## H-covered Si(111) with one adatom bound to each topmost Si, etch step (*Si)GeI3 → *SiI + GeI2(g) (GeI2 leaving), 1.15 nm² cell
r2SCAN+rVV10 results
Si-I distance at the transition state (a bond that the reaction forms): 3.02 Å
scissile Ge–I bond length in the transition structure: 2.70 Å
scissile Ge–Si bond length in the transition structure: 2.75 Å